[PBEsol ΔSCF on r²SCAN+rVV10 geometries] (OH + H)/Si(100)-(2×1) (one pair per dimer, all OH on one side of the row), surface Si atom (bonded to O and 2 Si, and to O of the adsorbate; 1.5 Å below the adsorbate-free surface's top heavy atom) beside reacted CF3COOH (inserted into a surface Si-Si bond), areal coverage of 0.85 per square nanometer (remark: other products may be lower): silicon 2p3/2 ionisation energy referred to the adsorbate-free surface's vacuum level after calibration against a single measured line = 105.30 eV, Si 2p3/2 relative binding energy (substrate line set to zero) = 1.59 eV
[HSE06 ΔSCF on r²SCAN+rVV10 geometries] α-quartz SiO2(0001) with a geminal silanol density of 9.7 nm⁻² (remark: its lab check passed, but had no case like this): binding energy E_b of the 2p3/2 level of interior silicon approximately 5 Å deep (with respect to the vacuum level, aligned to one measured peak) = 108.74 eV, binding energy E_b of the 1s level of interior oxygen approximately 5 Å deep (with respect to the vacuum level, aligned to one measured peak) = 537.98 eV